DFT results

compound & system & functional & remark & result \\
\hline
hydroxylated monoclinic HfO2(-111), with 2.3 terminal OH, 2.3 bridging OH and 2.3 H2O per nm² & - & HSE06 ΔSCF on r²SCAN+rVV10 geometries & its lab check passed, but had no case like this; its calibration, in a metal, may not carry over & Hf 4f7/2 binding energy (interior line, about 5 Å deep, referenced to the vacuum level, calibrated to one measured line) 20.83 eV \\
(101) face of alpha-cristobalite SiO2 with 2.4 O-bound trimethylsilyl groups and 2.4 OH groups per square nanometre & Hf atom (in Cl3Hf; bonded to 3 Cl, and to O of the surface) of the adsorbed product of the step O-H* + HfCl4 → O-HfCl3* + HCl, coverage 0.61 per nm² & HSE06 ΔSCF on r²SCAN+rVV10 geometries & its lab check passed, but had no case like this; one of several forms of this termination; its calibration, in a metal, may not carry over; the product may have lower forms; less sure for a transition metal in a compound & Hf 4f7/2 XPS binding energy referred to the vacuum level of the surface before adsorption and calibrated to a single measured peak 22.77 eV \\